Calculated properties

Task: estimate the HSE result for Na2FeIO6 [P21/c].
Answer: maximum local magnetic moment 4.05 μB, saturation magnetic polarisation Js 0.00 T and min(E_non-FM) − EFM -35 meV per magnetic atom